compound & symmetry & method & ρ$_{calc}$ [g/cm^3] & signed distance to the hull of all other phases (positive above) [meV atom⁻¹] \\
\hline
CoMo$_{12}$O$_{48}$Si$_{3}$Zn$_{5}$ & I-4, tetragonal & r2SCAN+U & 1.13 & 128 \\